Calculated properties

| crystal | space group | method | ΔH_f [eV atom⁻¹] |
|---|---|---|---|
| C4H6AgF6N2Sb | P21/c | r2SCAN+rVV10 | -0.95 |
| Sc5Ni4Rh | P4/mmm | r2SCAN | -0.58 |